Computed values

| crystal | case | functional | remark | quadrupole coupling C_Q of ²H [MHz] | field-gradient asymmetry η |
|---|---|---|---|---|---|
| amorphous InGaZnO4 (cooled at 270 K/ps) | H atom (of a hydroxyl; nearest O at 0.966 and 2.62 Å; its O has Zn at 2.05 Å (which has 4 O), In at 2.22 Å (5 O), In at 2.25 Å (6 O)) at interstitial H (charge +1; as a hydroxyl; nearest metals Zn at 2.5 Å, In at 2.8 Å, In at 2.8 Å, Ga at 3.0 Å and In at 3.1 Å) | HSE06 on r2SCAN geometries | such values missed their lab check, which had only other elements; a learned potential made the glass | 0.303 | 0.02 |